When TaPt3S6Se2 (P2/m) is calculated with PBE+D3(BJ), the mean atomic volume is 19 Å³ per atom.
When CeOTe (F-43m) is calculated with PBE, the reciprocal of the direction-averaged inverse hole effective mass is 1.275 m_e.
We ran PBEsol on ordered AlSb0.5As0.5 (P-4m2) (remark: without LO-TO splitting) and found that its maximum zone-center phonon frequency (no LO-TO splitting) is 355 1/cm.
When Rb5Sr2As3 (I4/mmm) is calculated with MACE-MPA-0 (machine-learned potential), the G_Hill is 9.80 GPa, the modulus of elasticity (Hill average) is 24.66 GPa, the elastic stiffness c11 is 31.68 GPa, the elastic stiffness c12 is 14.73 GPa, the elastic stiffness c13 is 8.89 GPa and the elastic stiffness c33 is 26.77 GPa.
When scheelite-type NaO4I is calculated with HSE06@PBE, the calculated E_gap is 3.9 eV.
When ReTiS2Se2 (P-6m2) (under biaxial strain of -0.75% in the (0001) plane) is calculated with PBE+D3(BJ) (remark: doubtful), the max. atomic spin moment ms is 0.308 Bohr magnetons.
We ran MACE-MPA-0 (machine-learned potential) on ordered Sn0.4Ge0.6S (C2/m) and found that its G_Hill is 25.04 GPa, its modulus of elasticity (Hill average) is 65.11 GPa, its Poisson's ratio from the Hill-averaged bulk and shear moduli is 0.300, its speed of sound (longitudinal, polycrystalline) is 4.369 km s⁻¹, its polycrystalline transverse sound velocity is 2.336 km s⁻¹ and its θD^el is 276.1 K.
We ran LDA+U on ordered Hf0.5Zr0.5O2 (R-3m) (lattice parameters set to HfTiO4 values) and found that its effective mass of electrons is 0.72 m_e.